Simulation summary

Cs3TeO3F3 (R3), N substituting for O, 1 in 9; DD-PBE0; theoretical width of the largest electronic gap close to EF 4.878 eV; theoretical ε(lowest unoccupied) − ε(highest occupied) 4.878 eV; net μ_spin per cell 1 μB; largest atomic spin magnetic moment 0.728 μB
PbCu6Pt2Sr4As7 (C2, monoclinic), close dopant pair; BEEF-vdW (remark: doubtful: it includes the strain energy of another functional's geometry); pair binding energy (negative = bound) -0.067 eV
WSSe (Pnma, orthorhombic); HISS (remark: doubtful); effective mass of electrons 0.49 m_0
CuAuPt2 (R-3m, rhombohedral); HSE06; theoretical band gap 0.00 eV
Pd8W (I4/mmm, tetragonal); r2SCAN; DOS within ~0.2 eV of EF 0.719 states/eV per atom
pyrochlore Lu2Zr2O7 (Fd-3m); r2SCAN; D_calc 7.583 g cm⁻³; average nearest-neighbor distance 2.126 angstrom; lattice parameter along the a axis 10.41 angstrom; average distance d_avg from Zr to the 6 nearest atoms 2.078 angstrom
Pt5S4Se3Te3 (P1, triclinic), point defect V_Se^× (site 1 of 3), vs. pure elements, 30 atoms/cell; rVV10; E_f 1.43 eV
MoTiW2Se8 (Pmm2, orthorhombic); rVV10; DOS within ~0.4 eV of EF 0.375 states/eV per atom
CdPt3O6 (Cmmm, orthorhombic), point defect Zn_Cd, 1/4 substitution; r2SCAN; lattice parameter along the a axis 7.199 angstrom; lattice constant b 10.12 angstrom; unit cell dimension c 3.186 angstrom; mean dopant–neighbour distance over the 8 closest atoms 2.316 angstrom; atomic volume change ΔΩ/Ω0 -1.089 %
rock-salt zinc(II) oxide (Fm-3m, cubic), point defect Ca_Zn, dopant: Ca, 6.25%; mBJ; theoretical width of the largest electronic gap close to EF 2.943 eV; theoretical ε(lowest unoccupied) − ε(highest occupied) 2.943 eV [expt.: undoped ZnO (hexagonal): band gap = 3.3 eV (4 K, direct)]
Al6CuNi2Pt3 (P2/m, monoclinic), point defect Fe_Ni, 1/4 substitution; r2SCAN (remark: doubtful: it includes the strain energy of another functional's geometry); energy of substitution 0.69 eV
(110)-oriented OsSr2H6 surface (Fm-3m, cubic), 5.3 Å thin film; TASK; E_vac − E_VBM 3.39 eV
VTi2Si2Ge (Cmmm, orthorhombic); PET-MAD-S 1.6 (machine-learned potential); lowest zone-center optical phonon frequency (negative if imaginary) 40.29 cm-1
(10-10)-oriented Sn3PtRh2La3 surface (P-62m, hexagonal), 19.4 Å thin film; vdW-DF2; workfunction 3.20 eV
(010)-oriented iridium diphosphide surface (P21/c, monoclinic), 14.5 Å thin film; HISS; theoretical minimum direct band gap 0.899 eV
Pt2Hf2S3Se5 (P3m1, trigonal), point defect V_Pt^× (next to 6 Se), vs. pure elements, 48 atoms/cell; MACE-MPA-0+D3(BJ) (machine-learned potential); E_f 3.37 eV